compound; symmetry; system; theory; remark; result
AlB2-type NbB2; P6/mmm; +1.6% biaxial strain in the (10-10) plane; HSE06 hybrid DFT; -; "density of states within about 0.2 eV of the Fermi level 0.292 states/eV per atom; mean Fermi velocity 9.647 10⁵ m/s; energy relative to the unstrained cell 9.509 meV/atom; mean in-plane stress, positive in tension 10.33 GPa"
tetragonal YSi₂; -; +3% equibiaxial strain in (110); DFT (PBEsol); -; "density of states within about 0.2 eV of the Fermi level 0.388 states/eV per atom; energy relative to the unstrained cell 18.58 meV/atom; mean in-plane stress, positive in tension 5.077 GPa"
NiMoGe; Imma; -; optB86b-vdW; -; density of states within about 0.2 eV of the Fermi level 0.648 states/eV per atom
ZrTiSe₃Te; P3m1; -; vdW-DF3-opt2; -; density of states within about 0.2 eV of the Fermi level 0.397 states/eV per atom
Ru₂W; P6₃/mmc; -; rSCAN; -; density of states within about 0.2 eV of the Fermi level 0.896 states/eV per atom
CrMoPd8; P4/m; -; r²SCAN+rVV10; not the ground state; "density of states within about 0.2 eV of the Fermi level 0.788 states/eV per atom; spin polarisation near the Fermi level 16.16 %; largest spin moment on one atom 3.413 μB"
ScCaSe₂; R3̄m; lattice parameters set to CaYSe₂ values; DFT (PBEsol); -; "density of states within about 0.2 eV of the Fermi level 0.532 states/eV per atom; mean Fermi velocity 4.276 10⁵ m/s; Drude plasma energy (mean over directions) 3.781 eV; Drude plasma energy (in the basal plane) 4.093 eV; Drude plasma energy (along c) 3.062 eV; resistivity times mean free path, ρλ (mean over directions) 17.77 10⁻¹⁶ Ω m²"
Ta₃Sb₂; R3̄m; -; M06-SX; -; density of states within about 0.2 eV of the Fermi level 0.332 states/eV per atom